When the (001) surface of rock-salt HfC (Fm-3m) (11.6 Å film) is calculated with r²SCAN+SOC, the density of states within about 0.2 eV of the Fermi level is 0.124 states/eV per atom.

We ran GGA-PBE on a (110)-oriented surface of V₂ZnAl (P4/mmm) (3.7 Å thick film) (remark: doubtful) and found that its density of states within about 0.2 eV of the Fermi level is 0.561 states/eV per atom.

When the (100) surface of NbWCr2N2 (P4/nmm) (6.0 Å film) is calculated with GGA-PBE (remark: doubtful), the density of states within about 0.2 eV of the Fermi level is 0.658 states/eV per atom.

When a (100)-oriented surface of D022 VPd₃ (I4/mmm) (5.7 Å thick film) is calculated with WC, the density of states within about 0.2 eV of the Fermi level is 1.114 states/eV per atom, the spin polarisation near the Fermi level is 63.48 % and the largest spin moment on one atom is 1.983 μB.

We ran revPBE on a slab model of the (001) surface of AuGa (around 13 angstroms thick, outermost gallium swapped out for tin) and found that its density of states within about 0.2 eV of the Fermi level is 0.431 states/eV per atom.

When δ′-Ti₂N (I4₁/amd) is calculated with r²SCAN, the density of states within about 0.2 eV of the Fermi level is 0.420 states/eV per atom.

When a (100)-oriented surface of Cu₃Al₄ (C2/m) (8.7 Å thick film) is calculated with GGA-PBE (remark: doubtful), the density of states within about 0.2 eV of the Fermi level is 0.395 states/eV per atom.

When a (10-11)-oriented surface of Fe₄Co (R-3m) (4.2 Å thick film) is calculated with GGA-PBEsol (remark: doubtful), the density of states within about 0.2 eV of the Fermi level is 1.705 states/eV per atom.

When the (110) surface of MoGeSi (I4mm) (11.6 Å film) is calculated with GGA-PBEsol, the density of states within about 0.2 eV of the Fermi level is 0.552 states/eV per atom.

When Ga₂BAsSb₂ (Imm2) is calculated with r²SCAN, the density of states within about 0.2 eV of the Fermi level is 0.066 states/eV per atom.

When the (110) surface of Ti2MnCo (P4/mmm) (8.3 Å film) is calculated with GGA-PBE (remark: doubtful), the density of states within about 0.2 eV of the Fermi level is 1.088 states/eV per atom.

When a (11-20)-oriented surface of PtSeTe (P3m1) (9.8 Å thick film) is calculated with GGA-PBE, the density of states within about 0.2 eV of the Fermi level is 0.293 states/eV per atom.